When InAlAsBi(11-20) in R3m (6.7 Å film) is calculated with RPBE (remark: doubtful: it includes the strain energy of another functional's geometry), the E_surf is 0.4 J m⁻².